DFT results

Calculations on K substituting for Ba in BaFeNiP2 in Imm2 (1 in 6) with PBEsol+DMFT yield a largest lasting moment of a d shell in the paramagnet of 0.639 μB and a largest instantaneous moment of a d shell of 1.828 μB.